Q: What does LAK give for B2 CoHf (space group Pm-3m) (on the lattice of CoIn)?
A: The electronic density of states near the Fermi level (within about 0.2 eV) is 0.297 states/eV per atom, the mean carrier speed at the Fermi energy is 6.263 10⁵ m/s, the degree of spin polarisation around EF is 75.87 % and the maximum spin magnetic moment on a single atom is 1.630 Bohr magnetons.

Task: estimate the HSE06 result for La3RuZn2 (space group P4/mmm) ((001) plane strained biaxially by -2.4%, remaining dimensions unchanged).
Answer: calculated E_gap 0.00 eV

Task: estimate the optB86b-vdW result for Ta5MoSi2 (space group P-4m2) (remark: doubtful: it includes the strain energy of another functional's geometry).
Answer: ΔEf -0.29 eV per atom

Q: What does HSE06 give for Sc2RhAu (space group P4/mmm)?
A: The calculated E_gap is 0.00 eV.